[PBEsol] Mn₃FeIr₁₂ in Im3̄m, no. 229: net magnetization = 0.5 μB per atom
[PBEsol] (112̄0) CuFeSb surface in R3m, no. 160, film thickness 4.1 Å: net magnetization = 0.9 μB per atom
[r2SCAN+rVV10] NiAg2Cu4 in I4mm, (100) surface, 4.1 Å film: net magnetization = 0.1 μB per atom
[PBEsol] (101̄1) ScVO₃ surface in R3̄, no. 148, film thickness 8.5 Å: net magnetization = 0.4 μB per atom
[PBEsol] (010) IrNi₅ surface in Amm2, no. 38, film thickness 6.4 Å: net magnetization = 0.7 μB per atom
[r2SCAN] (101̄1) Fe₅Co₂ surface in R3̄m, no. 166, film thickness 10.1 Å: net magnetization = 2.5 μB per atom
[r2SCAN+D3(BJ)] (110) Rb₂NaRuF₆ surface in Fm3̄m, no. 225, film thickness 6.0 Å: net magnetization = 0.1 μB per atom
[HSE06] Fe₂Co₃Pd₃ in P1̄, no. 2: net magnetization = 1.6 μB per atom
[PBEsol+SOC] NdTlSe2 in R-3m, (11-20) surface, 4.2 Å film (remark: not the ground state): net magnetization = 0.7 μB per atom
[HSE06] (001) LuVO₃ perovskite surface, film thickness 5.1 Å: net magnetization = 0.4 μB per atom
[HSE06] Sc2Fe3Al in P63/mmc, (10-10) surface, 4.3 Å film: net magnetization = 0.9 μB per atom
[PBEsol] Ir₂Co₄Ni in Imm2, no. 44 (remark: doubtful: it relaxed to a cell whose proportions differ from the given one's by over 8%): net magnetization = 0.8 μB per atom
[HSE06] (112̄0) GdCd₂ surface in P6/mmm, no. 191, film thickness 4.9 Å: net magnetization = 2.9 μB per atom
[PBEsol] (010) V₂TiO₅ surface in Cmcm, no. 63, film thickness 9.6 Å: net magnetization = 0.5 μB per atom
[HSE06] FeF₂ in C2/m, no. 12 (remark: not the ground state): net magnetization = 1.3 μB per atom; vs experiment: FeF2 (amorphous): saturation moment per atom 1.3 μB (film, approximate; saturated at high field, below 21 K, magnetization)
[PBEsol] VH₄O₂ICl in Cm, no. 8 (remark: not the ground state): net magnetization = 0.3 μB per atom
[PBEsol] RbKMnF₆ in F4̄3m, no. 216: net magnetization = 0.3 μB per atom
[r2SCAN] Pd5Ni2 in I4/mmm: net magnetization = 0.5 μB per atom
[PBEsol] Ba₂UMnO₆ in Fm3̄m, no. 225: net magnetization = 0.5 μB per atom
[PBEsol] (100) Cs₂NiBr₅ surface in I4mm, no. 107, film thickness 11.3 Å: net magnetization = 0.1 μB per atom
[r2SCAN] MoCo3 in Pmmn: net magnetization = 0.5 μB per atom
[PBEsol] GdRu2B2 in Fddd, (001) surface, 9.7 Å film: net magnetization = 1.4 μB per atom
[BEEF-vdW] (100) GdPt₂Si₂ surface in P4/nmm, no. 129, film thickness 4.2 Å: net magnetization = 1.4 μB per atom
[HSE03] (110) Co₂Pt₂NiAl surface in P4mm, no. 99, film thickness 7.6 Å: net magnetization = 0.8 μB per atom
[PBEsol] (101̄0) CrPdAs surface in P6̄2m, no. 189, film thickness 16.8 Å: net magnetization = 1.0 μB per atom
[optB88-vdW] Mn₂Fe₄GeGa in Amm2, no. 38: net magnetization = 1.2 μB per atom
[AM05+U] BaEuCu2Ga4 in Amm2: net magnetization = 0.9 μB per atom
[r2SCAN] Fe₈CoRhPt₂ in C2/m, no. 12: net magnetization = 2.3 μB per atom
[PBEsol] (110) Ti₅NbCo₄ surface in P4/mmm, no. 123, film thickness 6.3 Å: net magnetization = 0.0 μB per atom
[PBEsol] (010) CrAs₂ surface in Cmc2₁, no. 36, film thickness 5.7 Å: net magnetization = 0.3 μB per atom
[r2SCAN] (110) Sc₅MnCu₄ surface in P4/mmm, no. 123, film thickness 4.5 Å (remark: doubtful): net magnetization = 0.3 μB per atom
[HSE06] (110) Mn₂Fe₃Pd₃Ni₂ surface in P4mm, no. 99, film thickness 3.8 Å (remark: not the ground state): net magnetization = 2.2 μB per atom